Calculations on an O atom (bonded to 1 In and 2 Ga; 3.63 Å from the defect) at interstitial H (charge -1; as H on metal; nearest metals Ga at 1.6 Å, Zn at 2.0 Å, Ga at 2.7 Å, Ga at 2.8 Å and Zn at 3.0 Å) in a-InGaZnO₄ model prepared by cooling at 3 K/ps with DFT (r2SCAN) (remark: such values missed their lab check; a learned potential made the glass; usually not the lowest form at this charge) yield an oxygen-17 quadrupolar coupling C_Q of 5.15 MHz and an electric field gradient asymmetry parameter of 0.83. Calculations on an O atom (bonded to 3 Ga; 2.74 Å from the defect) at interstitial H (charge +1; as a hydroxyl; nearest metals Ga at 2.5 Å, In at 2.7 Å, Ga at 2.8 Å, Zn at 2.8 Å and In at 2.9 Å) in amorphous In-Ga-Zn oxide (In:Ga:Zn = 2:2:1) with HSE06 on r²SCAN geometries (remark: such values missed their lab check; a learned potential made the glass) yield an oxygen-17 quadrupolar coupling C_Q of -2.90 MHz. Calculations on an O atom (bonded to 1 In, 1 Ga and 2 Zn; 3.46 Å from the defect) at interstitial H (charge +1; as a hydroxyl; nearest metals Zn at 2.5 Å, Ga at 2.5 Å, In at 2.6 Å, Ga at 2.7 Å and In at 2.8 Å) in amorphous In-Ga-Zn oxide (In:Ga:Zn = 2:1:1) with DFT (r2SCAN) (remark: such values missed their lab check; a learned potential made the glass) yield an oxygen-17 quadrupolar coupling C_Q of 3.08 MHz and an electric field gradient asymmetry parameter of 0.74. Calculations on an O atom (bonded to 1 In, 1 Ga and 1 Zn at 1.86 to 2.19 Å) in amorphous InGaZnO_x (In/Ga/Zn molar ratio 1/1/2) (defect-free, quenched sample 4) with HSE06 on r²SCAN geometries (remark: such values missed their lab check; a learned potential made the glass; the sign means little, as η is near 1) yield an oxygen-17 quadrupolar coupling C_Q of -3.34 MHz. Calculations on an O atom (bonded to 1 Ga and 3 Zn; 3.95 Å from the defect) at an O vacancy (charge +2; the missing O was bonded to 1 In, 1 Ga and 1 Zn; nearest metals Ga at 2.3 Å, Zn at 2.4 Å, In at 2.5 Å, Ga at 2.7 Å and Zn at 3.2 Å) in amorphous In-Ga-Zn oxide (In:Ga:Zn = 1:3:6) with HSE06 on r²SCAN geometries (remark: such values missed their lab check; a learned potential made the glass) yield an oxygen-17 quadrupolar coupling C_Q of -0.85 MHz. Calculations on an O atom (bonded to 3 In; 3.18 Å from the defect) at an O vacancy (charge 0; the missing O was bonded to 3 In and 1 Zn; nearest metals Zn at 1.8 Å, In at 2.1 Å, In at 2.6 Å, In at 2.7 Å and Ga at 3.1 Å) in amorphous In-Ga-Zn oxide (In:Ga:Zn = 4:2:3) with HSE06 on r²SCAN geometries (remark: such values missed their lab check; a learned potential made the glass) yield an oxygen-17 quadrupolar coupling C_Q of 5.52 MHz. With HSE06 on r²SCAN geometries, we obtain for an O atom (bonded to 4 Zn; 3.17 Å from the defect) at an O vacancy (charge +2; the missing O was bonded to 1 In and 3 Zn; nearest metals In at 2.1 Å, Zn at 2.3 Å, Zn at 2.7 Å, Zn at 3.1 Å and Zn at 3.2 Å) in amorphous In-Zn-O with In:Zn = 1:3 (remark: such values missed their lab check; a learned potential made the glass; the sign means little, as η is near 1) an oxygen-17 quadrupolar coupling C_Q of -2.45 MHz. Calculations on an O atom (bonded to 3 In and 1 Ga; to 4 In without the defect; 3.00 Å from the defect) at an O vacancy holding one H (charge -1; as H on metal; the missing O was bonded to 3 In and 1 Ga; nearest metals In at 2.0 Å, Ga at 2.1 Å, In at 2.5 Å, In at 3.3 Å and In at 3.6 Å) in amorphous In-Ga oxide (In:Ga = 3:1) with DFT (r2SCAN) (remark: such values missed their lab check; a learned potential made the glass; it may ionize in a larger cell; metals trap two of the electrons, and in HSE06 such forms are almost never as stable as charge +1; includes a lasting rearrangement of the glass) yield an oxygen-17 quadrupolar coupling C_Q of 2.45 MHz and an electric field gradient asymmetry parameter of 0.73. Calculations on an O atom (bonded to 2 In, 1 Ga and 1 Zn at 1.87 to 2.22 Å) in amorphous InGaZnO_x (In/Ga/Zn molar ratio 2/1/3) (defect-free, quenched sample 1) with LAK on r²SCAN geometries (remark: such values missed their lab check; a learned potential made the glass) yield an oxygen-17 quadrupolar coupling C_Q of -2.50 MHz. Calculations on an O atom (bonded to 1 In, 2 Ga and 1 Zn; 2.99 Å from the defect) at an O vacancy (charge +2; the missing O was bonded to 2 Ga and 1 Zn; nearest metals Zn at 2.1 Å, Ga at 2.3 Å, Ga at 2.8 Å, Zn at 3.1 Å and In at 3.1 Å) in amorphous InGaZnO_x (In/Ga/Zn molar ratio 2/1/2) with HSE06 on r²SCAN geometries (remark: such values missed their lab check; a learned potential made the glass) yield an oxygen-17 quadrupolar coupling C_Q of -2.54 MHz. Calculations on an O atom (bonded to 1 In and 2 Ga at 1.89 to 2.18 Å) in amorphous In-Ga-O with In:Ga = 2:1 (defect-free, quenched sample 1) with LAK on r²SCAN geometries (remark: such values missed their lab check; a learned potential made the glass) yield an oxygen-17 quadrupolar coupling C_Q of 5.47 MHz. With LAK on r²SCAN geometries, we obtain for an O atom (neighbours Zn at 1.83 Å (which has 3 O), Ga at 1.88 Å (5 O), Zn at 2.15 Å (5 O), In at 2.33 Å (6 O); 2.44 Å from the defect) at an O vacancy holding one H (charge -1; as H on metal; the missing O was bonded to 1 Ga and 3 Zn; nearest metals Zn at 1.7 Å, Zn at 1.8 Å, Zn at 2.3 Å, Ga at 2.8 Å and In at 3.5 Å) in amorphous InGaZnO_x (In/Ga/Zn molar ratio 1/2/1) (remark: such values missed their lab check; a learned potential made the glass; metals trap two of the electrons, and in HSE06 such forms are almost never as stable as charge +1) an oxygen-17 quadrupolar coupling C_Q of -3.37 MHz and an electric field gradient asymmetry parameter of 0.64. With HSE06 on r²SCAN geometries, we obtain for an O atom (bonded to 2 In, 1 Ga and 1 Zn; to 1 In, 1 Ga and 1 Zn without the defect; 2.73 Å from the defect) at an O vacancy holding one H (charge -1; as H on metal; the missing O was bonded to 1 In, 1 Ga and 2 Zn; nearest metals Zn at 2.0 Å, In at 2.1 Å, Zn at 2.3 Å, Ga at 2.4 Å and Zn at 2.9 Å) in amorphous InGaZnO_x (In/Ga/Zn molar ratio 5/1/6) (remark: such values missed their lab check; a learned potential made the glass; it may ionize in a larger cell; metals trap two of the electrons, and in HSE06 such forms are almost never as stable as charge +1) an oxygen-17 quadrupolar coupling C_Q of 4.02 MHz. Calculations on an O atom (bonded to 2 Ga and 1 Zn; 3.36 Å from the defect) at interstitial H (charge +1; as a hydroxyl; nearest metals Zn at 2.2 Å, Zn at 2.4 Å, Ga at 2.4 Å, Zn at 2.5 Å and Zn at 2.5 Å) in amorphous In-Ga-Zn oxide (In:Ga:Zn = 1:3:2) with LAK on r²SCAN geometries (remark: such values missed their lab check; a learned potential made the glass) yield an oxygen-17 quadrupolar coupling C_Q of 4.19 MHz. Calculations on an O atom (bonded to 4 In; 3.81 Å from the defect) at an O vacancy (charge +2; the missing O was bonded to 3 In; nearest metals In at 2.1 Å, In at 2.1 Å, In at 2.3 Å, In at 3.5 Å and In at 3.6 Å) in amorphous In₂O₃ (a-In₂O₃) with DFT (r2SCAN) (remark: such values missed their lab check; a learned potential made the glass; includes a lasting rearrangement of the glass) yield an oxygen-17 quadrupolar coupling C_Q of 2.14 MHz and an electric field gradient asymmetry parameter of 0.72. Calculations on an O atom (bonded to 3 Ga; 3.18 Å from the defect) at an O vacancy (charge 0; the missing O was bonded to 3 Ga; nearest metals Ga at 1.7 Å, Ga at 1.9 Å, Ga at 3.1 Å, Ga at 3.2 Å and Ga at 3.7 Å) in amorphous Ga₂O₃ (a-Ga₂O₃) with HSE06 on r²SCAN geometries (remark: such values missed their lab check; a learned potential made the glass; includes a lasting rearrangement of the glass) yield an oxygen-17 quadrupolar coupling C_Q of 5.51 MHz.